Q: What does LAK on r2SCAN geometries give for an O atom (bonded to 2 In and 2 Zn; to 2 In and 1 Zn without the defect; 2.85 Å from the defect) at an O vacancy holding one H (charge -1; as H on metal; the missing O was bonded to 2 In and 2 Zn; nearest metals In at 1.5 Å, In at 2.1 Å, Zn at 2.5 Å, Zn at 2.6 Å and Ga at 3.9 Å) in amorphous InGaZnO₄ with a low mass density of 5.24 g cm⁻³ (remark: such values missed their lab check; a learned potential made the glass; metals trap two of the electrons, and in HSE06 such forms are almost never as stable as charge +1)?
A: The ¹⁷O quadrupole coupling constant (C_Q) is 2.23 MHz.